Simulation summary

Pu3Ga in Pm-3m, (311) surface, 6.7 Å film
functional: LDA
remark: not the ground state
magnetic moment per atom: 4.13 μB per atom

Br4 Fe1 Tl1(001) slab in No. 52, slab thickness = 5.1 Å
functional: HISS
remark: not the ground state
magnetic moment per atom: 0.83 μB per atom

Mn2Fe3Pd3Ni2 in P4mm
functional: GGA-PBEsol
remark: not the ground state
magnetic moment per atom: 1.83 μB per atom

VAlO3 in P21/m
functional: r2SCAN+D3(BJ)
remark: not the ground state
magnetic moment per atom: 0.40 μB per atom

Mn1 Pd10(001) slab in No. 12, slab thickness = 11.8 Å
functional: r²SCAN
magnetic moment per atom: 0.71 μB per atom

Cd1 Co1 O1 S1(101) slab in No. 129, slab thickness = 10.2 Å
functional: HSE
magnetic moment per atom: 0.75 μB per atom

Fe1 Ir1 Pt6(100) slab in No. 139, slab thickness = 3.9 Å
functional: r²SCAN
magnetic moment per atom: 0.52 μB per atom

Co4Pt5Ni in P4/mmm
functional: HSE
remark: doubtful: the cells may be in different spin or electronic states, so their differences needn't come from the stated change
magnetic moment per atom: 1.17 μB per atom

L21 Zr2TiAl(110) slab, slab thickness = 9.5 Å
functional: HSEsol
magnetic moment per atom: 0.82 μB per atom

La2CoMnO6 in R-3, (11-20) surface, 10.9 Å film
functional: HSE
magnetic moment per atom: 0.60 μB per atom

Fe4 P2 Sc1(001) slab in No. 136, slab thickness = 3.5 Å
functional: HSE
magnetic moment per atom: 1.58 μB per atom

Fe2 Ni2 Pd1(100) slab in No. 127, slab thickness = 6.7 Å
functional: PBEsol+SOC
magnetic moment per atom: 1.53 μB per atom